HSE06 hybrid DFT predicts that PdNi3S4 (P-43m) has an electronic density of states near the Fermi level (within about 0.2 eV) of 0.367 states/eV per atom.
HSE06 hybrid DFT gives BaMoSe$_3$ (No. 194) (remark: doubtful) an electronic density of states near the Fermi level (within about 0.2 eV) of 0.299 states/eV per atom.
r2SCAN meta-GGA predicts that BaYFeNiO$_5$ (No. 99) has an electronic density of states near the Fermi level (within about 0.2 eV) of 0.146 states/eV per atom, a degree of spin polarisation around E$_F$ of -36.76 % and a maximum site-projected spin moment of 4.018 μB.
r2SCAN meta-GGA gives Co$_4$CuAl$_5$ (No. 166) (+3% isotropic strain within the (0001) plane) an electronic density of states near the Fermi level (within about 0.2 eV) of 0.611 states/eV per atom, an energy difference ΔE with respect to the unstrained lattice of 25.83 meV atom⁻¹ and an avg. in-plane stress (+ = tension) of 11.32 GPa.
v2-sregTM predicts that La$_2$NiCu (No. 38) has an electronic density of states near the Fermi level (within about 0.2 eV) of 1.009 states/eV per atom and an average Fermi velocity of 3.047 10⁵ m/s.
LDA (VWN) gives YNiIn (No. 189) an electronic density of states near the Fermi level (within about 0.2 eV) of 0.804 states/eV per atom.
r2SCAN meta-GGA predicts that ordered Sc$_3$Al$_{0.5}$Ga$_{0.5}$O (No. 69) (uniaxial strain ∥ [010]: -1%) has an electronic density of states near the Fermi level (within about 0.2 eV) of 0.521 states/eV per atom, an energy difference ΔE with respect to the unstrained lattice of 1.055 meV atom⁻¹ and a stress along the uniaxial loading direction (positive for tension) of -2.034 GPa.
PBEsol+SOC predicts that Ti2CoMg (F-43m) (on the lattice of Mn2CoMg) has an electronic density of states near the Fermi level (within about 0.2 eV) of 1.083 states/eV per atom, a maximum site-projected spin moment of 0.738 μB and a maximum absolute local orbital moment of 0.017 μB.
HISS gives Sc4SbTe4 (C2/m) an electronic density of states near the Fermi level (within about 0.2 eV) of 0.247 states/eV per atom.
vdW-DF-cx predicts that LuMoN2 (R-3m) (on the lattice of ScMoN2) has an electronic density of states near the Fermi level (within about 0.2 eV) of 0.345 states/eV per atom and an average Fermi velocity of 5.099 10⁵ m/s.
DFT (PBEsol) predicts that ordered Hf$_{0.5}$Zr$_{0.25}$Ti$_{0.25}$Si (No. 6) has an electronic density of states near the Fermi level (within about 0.2 eV) of 0.264 states/eV per atom.
optB88-vdW gives ZrNi$_3$Ge$_2$Si$_2$ (No. 6) (+5.4% shear, axes [010] and [100]) an electronic density of states near the Fermi level (within about 0.2 eV) of 0.391 states/eV per atom.
r2SCAN+D3(BJ) gives TiNbSe (No. 129) an electronic density of states near the Fermi level (within about 0.2 eV) of 0.572 states/eV per atom.
rSCAN predicts that Cu$_7$Pb (No. 225) has an electronic density of states near the Fermi level (within about 0.2 eV) of 0.283 states/eV per atom.
DFT (PBEsol) gives Hf$_2$WAl$_2$Ga (No. 12) an electronic density of states near the Fermi level (within about 0.2 eV) of 0.621 states/eV per atom.
revTPSS predicts that Ca$_2$CoPtN (No. 123) has an electronic density of states near the Fermi level (within about 0.2 eV) of 0.434 states/eV per atom.
HSE06 hybrid DFT predicts that LuPt2Al (Fm-3m) has an electronic density of states near the Fermi level (within about 0.2 eV) of 0.344 states/eV per atom and an average Fermi velocity of 9.706 10⁵ m/s.
r2SCAN meta-GGA gives ScTi2As (Cmcm) an electronic density of states near the Fermi level (within about 0.2 eV) of 0.591 states/eV per atom, a degree of spin polarisation around E$_F$ of -15.56 %, a G$_{VRH}$ of 67.01 GPa, a Young's modulus (Voigt–Reuss–Hill average) of 166.3 GPa, a maximum site-projected spin moment of 0.547 μB and a Poisson's ratio (Hill) of 0.241.
LAK predicts that NiInSn (No. 216) has an electronic density of states near the Fermi level (within about 0.2 eV) of 0.364 states/eV per atom and an average Fermi velocity of 9.573 10⁵ m/s.
optPBE-vdW gives Ni$_2$InBi (No. 99) an electronic density of states near the Fermi level (within about 0.2 eV) of 0.499 states/eV per atom and an average Fermi velocity of 4.709 10⁵ m/s.
r2SCAN meta-GGA gives HfZr3NbN5 (Imm2) (+2.25% shear strain between [001] and [010]) an electronic density of states near the Fermi level (within about 0.2 eV) of 0.352 states/eV per atom, an energy difference ΔE with respect to the unstrained lattice of 2.233 meV atom⁻¹ and a shear stress of 2.670 GPa.
DFT (PBEsol) predicts that ZrTaFe$_2$Ir$_2$Ga$_2$ (No. 115) has an electronic density of states near the Fermi level (within about 0.2 eV) of 0.328 states/eV per atom, a degree of spin polarisation around E$_F$ of 66.64 % and a maximum site-projected spin moment of 0.538 μB.
BEEF-vdW predicts that ordered SnHgSe$_{0.5}$Te$_{1.5}$ (No. 166) (in the unit cell of Pb$_2$Hg$_2$SeTe$_3$) has an electronic density of states near the Fermi level (within about 0.2 eV) of 0.362 states/eV per atom.
PBEsol+SOC predicts that MgSn$_2$Bi$_2$ (No. 166) has an electronic density of states near the Fermi level (within about 0.2 eV) of 0.416 states/eV per atom.
rMS-RPBEl gives MnRu$_3$Ga$_4$ (No. 123) (in the unit cell of MnFe$_3$Ga$_4$) an electronic density of states near the Fermi level (within about 0.2 eV) of 0.569 states/eV per atom, a degree of spin polarisation around E$_F$ of -9.05 % and a maximum site-projected spin moment of 2.265 μB.
r2SCAN+rVV10 predicts that MnIr$_2$ (No. 12) (remark: not the ground state; doubtful) has an electronic density of states near the Fermi level (within about 0.2 eV) of 0.919 states/eV per atom.
DFT (PBEsol) gives 4H-Ag (No. 194) (uniaxial strain ∥ [11$\bar{2}$0]: +1%) an electronic density of states near the Fermi level (within about 0.2 eV) of 0.271 states/eV per atom, an average Fermi velocity of 13.67 10⁵ m/s, an energy difference ΔE with respect to the unstrained lattice of 0.207 meV atom⁻¹ and a stress along the uniaxial loading direction (positive for tension) of 0.602 GPa.
DFT-LDA predicts that Ca$_2$NiN$_2$ (No. 12) (uniaxially strained by +1% along [010], zero transverse strain) has an electronic density of states near the Fermi level (within about 0.2 eV) of 0.412 states/eV per atom.
mBEEF gives Zn3CuSe4 (P-43m) (remark: doubtful: the average over energy may be far from the value at the Fermi level itself, and can even change the other way) an electronic density of states near the Fermi level (within about 0.2 eV) of 0.661 states/eV per atom.
r2SCAN+SOC gives MoPd8 (I4/mmm) (+0.75% biaxial strain in the (001) plane) (remark: doubtful: the average over energy may be far from the value at the Fermi level itself, and can even change the other way) an electronic density of states near the Fermi level (within about 0.2 eV) of 0.795 states/eV per atom.
r2SCAN+rVV10 gives Ge$_3$Te$_4$ (No. 166) (P = 4 GPa) an electronic density of states near the Fermi level (within about 0.2 eV) of 0.467 states/eV per atom.
HSE06 hybrid DFT gives Au$_5$Al$_3$ (No. 65) an electronic density of states near the Fermi level (within about 0.2 eV) of 0.180 states/eV per atom.